Calculated properties

r²SCAN gives Ir5 Mo1 (Cmmm) a density of states within about 0.2 eV of the Fermi energy of 0.671 states/eV per atom. r2SCAN+SOC gives Ba1 Bi2 (C2/m) (remark: doubtful) a density of states within about 0.2 eV of the Fermi energy of 0.413 states/eV per atom. MN15-L predicts that La4 O3 (I4/mmm) (under biaxial strain of +1% in the (001) plane, other dimensions fixed) has a density of states within about 0.2 eV of the Fermi energy of 0.652 states/eV per atom. rev-vdW-DF2 predicts that Mo2 Se6 W1 (C2/m) has a density of states within about 0.2 eV of the Fermi energy of 0.582 states/eV per atom.